According to PBE, neutral P$_{In}$ (site 1 of 2) in ordered In$_{0.75}$Al$_{0.25}$P in #115 (32-atom simulation cell, with respect to the elemental phases) has a formation energy of 2.23 eV.

At the PBE level, the (100) face of BiSbTe$_3$ in #71 (slab thickness = 4.6 Å) shows an average nearest-neighbor distance of 2.835 Å, a film thickness t from the outermost nuclear positions of 5.733 Å and a smallest interatomic separation of 2.762 Å.

At the PBEsol level, the (11-20) face of ThPb in #166 (slab thickness = 3.5 Å) shows a WF of 3.39 eV.

According to PBE, a two-dimensional crystal of HfZrS$_3$Te in #8 (1-layer slab) (remark: doubtful) has a WF of 4.97 eV.

At the PBEsol level, CsRb$_3$IrCuC$_4$ in #156 shows a crystal density of 4.404 g cm⁻³, an average nearest-neighbor distance of 2.170 Å, an a-axis length of 5.463 Å, a c lattice constant of 10.11 Å, an average distance between Rb and its 12 nearest neighbours of 3.521 Å and an average distance between Cs and its 12 nearest neighbours of 3.505 Å.

According to r2SCAN, Sc$_2$GeSiO$_7$ in #8 has a conduction-band effective mass of 2.17 m_0.

According to PBEsol, the (010) face of ordered Si$_{0.5}$Sn$_{0.5}$ in #38 (8.4-Å-thick slab passivated with hydrogen) has an IP of 4.58 eV.

According to r2SCAN, NiNbO$_4$ in #13 has a net magnetization of 0.17 Bohr magnetons per atom.